monoclinic hafnium dioxide, tungsten-for-hafnium substitution neighboring a missing oxygen atom, charge -2, spin 1, on the O site with 3 Hf at a mean 2.08 Å, about C1 symmetry, nucleus: O with 2 Hf at 2.03 to 2.14 Å and 1 W at 2.06 Å, 2.06 Å from the atom with the most spin | DD-PBE0 on HSE06 geometries (remark: the ground state is unsure) | isotropic ¹⁷O hyperfine constant A_iso: 0.18 MHz | ¹⁷O dipolar hyperfine coupling T (A∥ = a_iso + 2T): 3.21 MHz | ¹⁷O CQ: -2.20 MHz | net unpaired spin inside the atomic Voronoi polyhedron: 0.120 electrons
theta-Al2O3 in C2/m, Mg on Al's site next to Si on Al's site, charge +1, spin 1/2, on the Al site with 4 O at a mean 1.77 Å and the Al site with 6 O at a mean 1.93 Å, about C1 symmetry, nucleus: O with 2 Al at 1.83 to 1.96 Å and 1 Mg at 2.12 Å, with the most spin | r²SCAN on HSE06 geometries (remark: HSE06, which gave the structure, may spread the hole too far; in a test radical the isotropic part was over 25% off the all-electron value) | isotropic ¹⁷O hyperfine constant A_iso: -71.0 MHz | ¹⁷O dipolar hyperfine coupling T (A∥ = a_iso + 2T): -89.3 MHz
monoclinic ZrO2 in P21/c, F on O's site next to Nb on Zr's site, charge 0, spin 1, on the O site with 3 Zr at a mean 2.09 Å, about C1 symmetry, nucleus: O with 3 Zr at 2.13 to 2.23 Å and 1 Nb at 2.20 Å, 2.2 Å from the atom with the most spin | DD-PBE0 on HSE06 geometries | isotropic ¹⁷O hyperfine constant A_iso: 1.26 MHz | ¹⁷O dipolar hyperfine coupling T (A∥ = a_iso + 2T): -1.78 MHz | ¹⁷O CQ: -0.74 MHz | net unpaired spin inside the atomic Voronoi polyhedron: 0.065 electrons